First-principles data

Sr3HfZr2O9 (P4/mmm), +2% uniaxial strain along [001], other dimensions held by HSE06@PBE → computed smallest direct gap 5.580 eV